Calculated properties

Q: What does DFT-PBEsol give for KAg2InCl6 in R-3?
A: The bulk modulus is 17 GPa.

Task: estimate the DFT-r2SCAN result for LiH3SO in C2/m.
Answer: mean electron effective mass 0.52 electron masses

Task: estimate the DFT-r2SCAN result for L12 TiPt3 in Pm-3m (at 4 GPa) (remark: without LO-TO splitting).
Answer: highest zone-center phonon frequency 180 cm⁻¹

Task: estimate the DFT-PBEsol result for RuAl in Pm.
Answer: density of states within about 0.2 eV of the Fermi level 0.631 states/eV per atom